Simulation summary

With LDA, we obtain for a (101) superlattice of rutile TiO2 and GeO2 (1 and 3 cation planes in turn, stress-free) (remark: not checked against measurements) an energy relative to 0.25 rutile TiO2 + 0.75 rutile GeO2 of 68.2 meV per formula unit.